DFT results

Calculations on wurtzite magnesium selenide with PBEsol yield a hole conductivity effective mass (directional harmonic mean) of 0.483 m_e.